Simulation summary

According to DD-r2SCAN + one-dimensional multiphonon theory with HSE06 coupling, a Li(Zr) center in monoclinic ZrO2 in #14 (net spin moment: 1 μB for charge 0, 0 μB for charge -1) (remark: the host also self-traps holes; from an extrapolated curve; near or past the s-wave limit, so it only shows fast capture; such values missed their lab check badly, and real capture can be far faster) has a direct multiphonon capture cross-section at 300 K (hole capture at charge -1) of 3e-13 cm².
At the r2SCAN + one-dimensional multiphonon theory with HSE06 coupling level, a C(i) center in beta-Si3N4 (net spin moment: 0 μB for charge +2, 1 μB for charge +1) (remark: such values missed their lab check badly, and real capture can be far faster) shows a direct multiphonon capture cross-section at 300 K (hole capture at charge +1) of 8.4e-22 cm².
According to r2SCAN + one-dimensional multiphonon theory with HSE06 coupling, a Fe(Ga) center in monoclinic Ga2O3 (Ga site, CN = 6 (O), d_avg = 2.00 Å, M = 4 μB (q = +1), 5 μB (q = 0)) (remark: the spin is unsure; other routes probably dominate; such values missed their lab check badly, and real capture can be far faster) has a direct multiphonon capture cross-section at 300 K (electron capture at charge +1) of 2.6e-22 cm².
According to r2SCAN + one-dimensional multiphonon theory with HSE06 coupling, the H(i)–O(i) pair in α-quartz SiO2 (overall spin moment 0 μB when the defect charge is +1, 1 μB when it is 0, metastable arrangement when it is 0) (remark: a lower electronic state was found; the carrier changes its orbital on the way; one vibration describes it poorly; such values missed their lab check badly, and real capture can be far faster) has a direct multiphonon capture cross-section at 300 K (hole capture at charge 0) of 4.7e-20 cm².
At the DD-r2SCAN + one-dimensional multiphonon theory with HSE06 coupling level, a Si(Hf) center in m-HfO2 (net spin moment: 1 μB for charge -1, 0 μB for charge -2) (remark: such values missed their lab check badly, and real capture can be far faster) shows a direct multiphonon capture cross-section at 300 K (electron capture at charge -1) of 3.2e-16 cm².
According to HISS + one-dimensional multiphonon theory with HSE06 coupling, a Mn(Ga) center in indium gallium zinc oxide InGaZnO4 in #10 (cation-ordered structure, total magnetic moment 4 μB for q = 0 and 5 μB for q = -1) (remark: other routes probably dominate; such values missed their lab check badly, and real capture can be far faster) has a direct multiphonon capture cross-section at 300 K (hole capture at charge -1) of 8.7e-21 cm².
According to HSE06 + one-dimensional multiphonon theory, a Cu(Si) center in 4H-SiC in #186 (hexagonal Si site, spin moment 2 μB in charge state -1 and 1 μB in charge state -2) (remark: from an extrapolated curve; other routes probably dominate; such values missed their lab check badly, and real capture can be far faster) has a direct multiphonon capture cross-section at 300 K (electron capture at charge -1) of 1.5e-22 cm², a direct multiphonon capture cross-section at 150 K (electron capture at charge -1) of 2.3e-23 cm², a direct multiphonon capture cross-section at 450 K (electron capture at charge -1) of 6.5e-22 cm², a direct multiphonon capture coefficient at 300 K (electron capture at charge -1) of 2.9e-15 cm³/s, an activation energy of the capture cross-section near 300 K (electron capture at charge -1) of 0.08 eV and a direct multiphonon capture cross-section at 300 K (hole capture at charge -2) of 2.9e-23 cm².
According to HSE06 + one-dimensional multiphonon theory, a Sn(Al) center in aluminum nitride AlN (net spin moment: 0 μB for charge +1, 1 μB for charge 0) (remark: one charge is never the lowest (negative U); from an extrapolated curve; near or past the s-wave limit, so it only shows fast capture; such values missed their lab check badly, and real capture can be far faster) has a direct multiphonon capture cross-section at 300 K (electron capture at charge +1) of 4.7e-12 cm², a direct multiphonon capture cross-section at 150 K (electron capture at charge +1) of 9.6e-12 cm², a direct multiphonon capture cross-section at 450 K (electron capture at charge +1) of 2.9e-12 cm², a direct multiphonon capture coefficient at 300 K (electron capture at charge +1) of 9.9e-05 cm³/s and an activation energy of the capture cross-section near 300 K (electron capture at charge +1) of -0.03 eV.
At the HSE06 + one-dimensional multiphonon theory level, a H(i) center in zinc-blende Si0.5Ge0.5 (ordered alloy, total magnetic moment 1 μB for q = 0 and 0 μB for q = -1) (remark: one charge is never the lowest (negative U); from an extrapolated curve; near or past the s-wave limit, so it only shows fast capture; depends on where the coupling is taken; such values missed their lab check badly, and real capture can be far faster) shows a direct multiphonon capture cross-section at 300 K (hole capture at charge -1) of 3.2e-13 cm², a direct multiphonon capture cross-section at 150 K (hole capture at charge -1) of 4.8e-13 cm², a direct multiphonon capture cross-section at 450 K (hole capture at charge -1) of 2.3e-13 cm², a direct multiphonon capture coefficient at 300 K (hole capture at charge -1) of 5.4e-06 cm³/s and an activation energy of the capture cross-section near 300 K (hole capture at charge -1) of -0.02 eV.
At the HISS + one-dimensional multiphonon theory with HSE06 coupling level, a vacancy of P in zinc-blende InP in F-43m (net spin 0 μB at charge +1 and 1 μB at charge 0) (remark: one charge is never the lowest (negative U); other routes probably dominate; such values missed their lab check badly, and real capture can be far faster) shows a direct multiphonon capture cross-section at 300 K (electron capture at charge +1) of 1.1e-14 cm².
According to HISS + one-dimensional multiphonon theory with HSE06 coupling, a vanadium-on-In substitution in bixbyite In2O3 (In site, CN = 6 (O), d_avg = 2.19 Å, M = 0 μB (q = +2), 1 μB (q = +1)) (remark: other routes probably dominate; such values missed their lab check badly, and real capture can be far faster) has a direct multiphonon capture cross-section at 300 K (electron capture at charge +2) of 1.6e-17 cm².
At the DD-r2SCAN + one-dimensional multiphonon theory with HSE06 coupling level, a Mg(Hf) center in ordered Hf0.5Zr0.5O2 in #7 (net spin moment: 1 μB for charge -1, 0 μB for charge -2) (remark: one charge is never the lowest (negative U); the host also self-traps holes; from an extrapolated curve; near or past the s-wave limit, so it only shows fast capture; such values missed their lab check badly, and real capture can be far faster) shows a direct multiphonon capture cross-section at 300 K (hole capture at charge -2) of 7.4e-13 cm².
At the HSE06 + one-dimensional multiphonon theory level, a v(O) center in zircon-type HfSiO4 (net spin moment: 0 μB for charge 0, 1 μB for charge -1) (remark: one charge is never the lowest (negative U); the carrier changes its orbital on the way; from an extrapolated curve; near or past the s-wave limit, so it only shows fast capture; depends on where the coupling is taken; such values missed their lab check badly, and real capture can be far faster) shows a direct multiphonon capture cross-section at 300 K (electron capture at charge 0) of 4.5e-15 cm², a direct multiphonon capture cross-section at 150 K (electron capture at charge 0) of 3.5e-15 cm², a direct multiphonon capture cross-section at 450 K (electron capture at charge 0) of 4.9e-15 cm², a direct multiphonon capture coefficient at 300 K (electron capture at charge 0) of 2.1e-08 cm³/s and an activation energy of the capture cross-section near 300 K (electron capture at charge 0) of 0.01 eV.
At the HSE06 + one-dimensional multiphonon theory level, a vacancy of O next to a vacancy of O in wurtzite ZnO in P63mc (net spin 0 μB at charge +2 and 1 μB at charge +1) (remark: one charge is never the lowest (negative U); such values missed their lab check badly, and real capture can be far faster) shows a direct multiphonon capture cross-section at 300 K (hole capture at charge +1) of 8.6e-22 cm², a direct multiphonon capture cross-section at 150 K (hole capture at charge +1) of 8.5e-24 cm², a direct multiphonon capture cross-section at 450 K (hole capture at charge +1) of 9.9e-21 cm², a direct multiphonon capture coefficient at 300 K (hole capture at charge +1) of 7.7e-15 cm³/s and an activation energy of the capture cross-section near 300 K (hole capture at charge +1) of 0.17 eV.
According to HISS + one-dimensional multiphonon theory with HSE06 coupling, the C(i)–H(i) pair in Si (net spin moment: 1 μB for charge 0, 0 μB for charge -1) (remark: such values missed their lab check badly, and real capture can be far faster) has a direct multiphonon capture cross-section at 300 K (electron capture at charge 0) of 3.5e-15 cm².
At the HSE06 + one-dimensional multiphonon theory level, an Al(La) center in hexagonal La2O3 (net spin moment: 1 μB for charge +1, 0 μB for charge 0) (remark: the host also self-traps holes; from an extrapolated curve; such values missed their lab check badly, and real capture can be far faster) shows a direct multiphonon capture cross-section at 300 K (hole capture at charge 0) of 2.9e-15 cm², a direct multiphonon capture cross-section at 150 K (hole capture at charge 0) of 3.6e-15 cm², a direct multiphonon capture cross-section at 450 K (hole capture at charge 0) of 2.5e-15 cm², a direct multiphonon capture coefficient at 300 K (hole capture at charge 0) of 2.3e-08 cm³/s and an activation energy of the capture cross-section near 300 K (hole capture at charge 0) of -0.01 eV.
At the DD-r2SCAN + one-dimensional multiphonon theory with HSE06 coupling level, a Pt(i) center in gallium nitride GaN (net spin moment: 1 μB for charge +1, 0 μB for charge 0) (remark: from an extrapolated curve; such values missed their lab check badly, and real capture can be far faster) shows a direct multiphonon capture cross-section at 300 K (hole capture at charge 0) of 3.1e-19 cm².
At the HSE06 + one-dimensional multiphonon theory level, the N(Ge)–v(Ge) pair in Ge (net spin moment: 0 μB for charge -1, 1 μB for charge -2) (remark: the spin is unsure; depends on the cell's size; other routes probably dominate; such values missed their lab check badly, and real capture can be far faster) shows a direct multiphonon capture cross-section at 300 K (electron capture at charge -1) of 1.6e-17 cm², a direct multiphonon capture cross-section at 150 K (electron capture at charge -1) of 3.4e-19 cm², a direct multiphonon capture cross-section at 450 K (electron capture at charge -1) of 6.8e-17 cm², a direct multiphonon capture coefficient at 300 K (electron capture at charge -1) of 4e-10 cm³/s and an activation energy of the capture cross-section near 300 K (electron capture at charge -1) of 0.11 eV.
According to HISS + one-dimensional multiphonon theory with HSE06 coupling, a v(Al) center in corundum (Al2O3) (net spin moment: 3 μB for charge 0, 2 μB for charge -1) (remark: the spin is unsure; the carrier changes its orbital on the way; from an extrapolated curve; other routes probably dominate; such values missed their lab check badly, and real capture can be far faster) has a direct multiphonon capture cross-section at 300 K (hole capture at charge -1) of 2.7e-16 cm².